Simulation summary

Crystal  Space group  System  Functional  Remark  Result
tetragonal SrTiO3  I4/mcm  F on O's site, charge +1, on the O site with 2 Ti at 1.96 Å and 4 Sr at 2.67 to 2.85 Å, atom: Ti with 5 O at 1.81 to 1.98 Å and 1 F at 2.11 Å, 2.1 Å from the defect  r2SCAN ΔSCF  such values missed their lab check, which had only other elements  core-level Ti 2p binding-energy shift (relative to the perfect crystal) -0.03 eV; initial-state part of the Ti 2p shift (relative to the perfect crystal) -0.11 eV; final-state (screening) part of the Ti 2p shift (relative to the perfect crystal) 0.08 eV
a-Al2O3 between two TiN(001) contacts (5.2 extra O/nm²)  -  Ti atom (bonded to 5 N at 1.93 to 2.15 Å; 2.2 Å from the defect's centre; 0.3 Å into the electrode from the electrode's outer plane) at an O vacancy (1.9 Å into the amorphous Al2O3 from the electrode's outer plane) in a stack  r2SCAN ΔSCF  atoms' shifts narrowly missed their lab check; one small model of the interface; the stack has a lower, rebuilt form  core-level Ti 2p binding-energy shift (relative to the same atom without the defect) -0.57 eV
anatase TiO2  I41/amd  Mg on Ti's site next to a vacancy of O, charge 0, atom: Ti with 5 O at 1.77 to 2.01 Å, 2.2 Å from the defect  HSE06 ΔSCF on r2SCAN geometries  such values missed their lab check, which had only other elements  core-level Ti 2p binding-energy shift (relative to the perfect crystal) -0.47 eV
TiN(111)/Hf0.5Zr0.5O2/TiN(111) heterostructure with an orthorhombic Hf0.5Zr0.5O2 layer  -  Ti atom (bonded to 5 N at 2.07 to 2.14 Å; 2.2 Å from the defect's centre; 2.3 Å into the electrode from the electrode's outer plane that the polarization points away from) at an N vacancy (3.5 Å into the electrode from the electrode's outer plane that the polarization points towards) in a stack  PBEsol ΔSCF on r2SCAN geometries  atoms' shifts narrowly missed their lab check; one small model of the interface; the stack's own moments are left out  core-level Ti 2p binding-energy shift (relative to the same atom without the defect) -0.30 eV; initial-state part of the Ti 2p shift (relative to the same atom without the defect) -0.34 eV; final-state (screening) part of the Ti 2p shift (relative to the same atom without the defect) 0.04 eV